First-principles data

formula; space group; case; theory; remark; result
UAg₂Si₂; I4/mmm, No. 139; -; HSE06; -; "N(E) within ~0.2 eV of E_F 0.244 states/eV per atom; near-E_F spin polarization 26.06 %; max. atomic spin moment m_s 2.656 μ_B"
Ti3PbO; Cmcm; -; AM05; -; N(E) within ~0.2 eV of E_F 0.805 states/eV per atom
WGa₂OF₅; I4mm, No. 107; -; LDA; doubtful: the average over energy may be far from the value at the Fermi level itself, and can even change the other way; N(E) within ~0.2 eV of E_F 0.581 states/eV per atom
Nb3MoAs6; Cm; at 12 GPa; r²SCAN+rVV10; -; N(E) within ~0.2 eV of E_F 0.300 states/eV per atom